The (010) surface of Cd5S2Se2Te in Cm (6.4 Å film) was studied in r²SCAN, where its electron affinity (EA) equals 3.90 eV.
Within AM05, the (100) facet of orthorhombic Cu2S3Sn in No. 36 (d_slab = 17.0 Å) is found to have an electron affinity (EA) of 4.63 eV.
Within HSE, a (010) film of AgAlTe2 (about 9 Å thick ({110} on the underlying cubic axes)) (remark: doubtful: this k-mesh is coarse for a metal) is found to have an electron affinity (EA) of 3.95 eV.
The (110) facet of orthorhombic AlCsSe2 in No. 40 (d_slab = 11.0 Å) was studied in r²SCAN (remark: doubtful: the cells may differ in a second way, such as a distortion that only some of them made, so their differences needn't come from the stated change), where its electron affinity (EA) equals 2.48 eV.
A (110) surface slab of HfO2 (≈11 Å thick, O → S substitution at the outermost O sites) was studied in GGA-PBEsol, where its electron affinity (EA) equals 3.90 eV.
A sheet of Ti2Pt3Se10 in C2/m (1 layer) was studied in DFT-LDA, where its electron affinity (EA) equals 5.28 eV.
Within SCAN+rVV10, the (100) facet of orthorhombic INaO3 in No. 62 (d_slab = 12.8 Å) is found to have an electron affinity (EA) of 3.34 eV.
The (010) facet of monoclinic AsGa3NSb in No. 8 (d_slab = 3.8 Å) was studied in HSE, where its electron affinity (EA) equals 3.38 eV.
The (010) surface of Sc2InAl2N5 in Imm2 (6.6 Å film) was studied in HSE12, where its electron affinity (EA) equals 1.75 eV.
Within r²SCAN, a (001) surface slab of O4WZn (approximately 8 Å in thickness, {101}-oriented in the parent tetragonal frame, sulfur in place of the outermost oxygen) is found to have an electron affinity (EA) of 5.54 eV.
The (110) surface of rock-salt SrS in Fm-3m (4.2 Å film) was studied in GGA-PBEsol, where its electron affinity (EA) equals 1.89 eV.
Within PBEsol+D3(BJ), a two-dimensional crystal of monoclinic Ga3InSe4 in No. 10 (2-layer slab) is found to have an electron affinity (EA) of 4.01 eV.
Within r²SCAN, the (11-20) facet of hexagonal HLuTe in No. 187 (d_slab = 5.8 Å) is found to have an electron affinity (EA) of 3.37 eV.
Within GGA-PBEsol, the (100) facet of tetragonal CdHg2Te5Zn2 in No. 119 (d_slab = 4.5 Å) is found to have an electron affinity (EA) of 3.54 eV.
Within BEEF-vdW, a sheet of NbSe2Cl2 in P-1 (1 layer) is found to have an electron affinity (EA) of 4.30 eV.
The (100) surface of MgPbSe2 in C2/m (16.2 Å film) was studied in rVV10, where its electron affinity (EA) equals 3.74 eV.